formula  symmetry  case  functional  remark  result  observed
rhombohedral BiFeO3  R3c  (0001)-plane biaxial strain: -3%  GGA-PBE  not the ground state  magnetization M 0.7 μB/atom  BiFeO3 (perovskite): saturation moment per atom = 0.01 μB (in a saturating field, 5 K, weak ferromagnetism of canted antiferromagnet, epitaxial film, SQUID magnetometry)
K4ZnP2  C2221  (001)-plane biaxial strain: +3%  r²SCAN  -  energy relative to the unstrained structure 6.644 meV/atom; average in-plane stress (tensile positive) 1.151 GPa  -
TlPbCrF6  P-31c  -  PBE+U  -  E_f -2.7 eV atom⁻¹  -
MnTe  P63/mmc  (11-20)-plane biaxial strain: +2%  GGA-PBEsol  -  magnetization M 0.0 μB/atom  -
LiBiTi2O6  R3  +2% biaxial strain in the (0001) plane, other dimensions held  GGA-PBEsol  -  hole effective mass mh* harmonically averaged over directions 2.326 m0; energy relative to the unstrained structure 8.125 meV/atom; average in-plane stress (tensile positive) 5.516 GPa  -
Ir5B4  P63/mmc  -  WC  -  D(E) averaged from about 0.4 eV below to about 0.4 eV above EF 0.396 states/eV per atom  -
PbZrS3  R3m  -  rev-vdW-DF2  -  ρ 5.323 g/cm^3; average nearest-neighbor distance ⟨dNN⟩ 2.614 Å; a-axis length 3.737 Å; unit-cell edge length c 30.53 Å; average distance from the S site to its 3 nearest neighbors 2.613 Å  -
SnGeSi4  P-1  -1% uniaxial strain along [010]  GGA-PBEsol  -  a-axis length 6.902 Å; lattice constant b 6.841 Å; unit-cell edge length c 6.934 Å; ρ 3.757 g/cm^3; average nearest-neighbor distance ⟨dNN⟩ 2.387 Å; shortest Ge–neighbor distance in the first coordination shell 2.384 Å  -
MgZn4O5  R3m  -  PBEsol+D3(BJ)  -  theoretical band gap 0.9 eV  Zn0.8Mg0.2O (alloy, wurtzite, P63mc): optical gap = 3.75 eV (film, 300 K, nominal composition, Mg fraction 0.1725 by EDX, Tauc plot of absorption)
ordered ScGa0.5Al0.5O3  Cm  -  GGA-PBEsol  -  E_f -3.0 eV atom⁻¹  -
Ba2CoZnS4  P4/mmm  -  PET-OMat-S (machine-learned potential)  -  lowest optical phonon frequency at Γ (imaginary shown as negative) 43.82 cm-1  -
ordered Sr0.5Ba0.5F2  P4/mmm  -  GGA-PBE  doubtful  hole effective mass mh* harmonically averaged over directions 3.255 m0  -
Sb2S2Te  I4/mmm  pressure: 6 GPa  r²SCAN  doubtful  D(E) averaged from about 0.2 eV below to about 0.2 eV above EF 0.093 states/eV per atom  -
NiSi3P4  I-42m  (110)-plane biaxial strain: -0.75%  GGA-PBEsol  -  theoretical direct band gap 0.415 eV  -
PbZnTe2  R3m  -  MACE-MPA-0 (machine-learned potential)  -  C11 43.61 GPa; C12 21.53 GPa; C13 18.13 GPa; C33 45.34 GPa; C44 -3.99 GPa  -
zinc-blende GaSb  F-43m  on the lattice of AlSb  GGA-PBEsol  -  theoretical band gap 0.0 eV  unstrained GaSb (F-43m): band gap = 0.67 eV (298 K)